First-principles data

## CaV2O6 [C2/m], +1% uniaxial strain along [001]
DFT (PBEsol) results
frequency of the lowest Γ-point optical mode (negative values denote imaginary frequencies): 81.94 1/cm
mean electronic dielectric constant ε_∞: 3.828
long-wavelength index of refraction (isotropic average): 1.957

## LiInRuH6 [P312, No. 149]
DFT-LDA results
frequency of the lowest Γ-point optical mode (negative values denote imaginary frequencies): 65.31 1/cm
mean electronic dielectric constant ε_∞: 5.689
long-wavelength index of refraction (isotropic average): 2.385
linear birefringence (e-ray index minus o-ray index): -0.541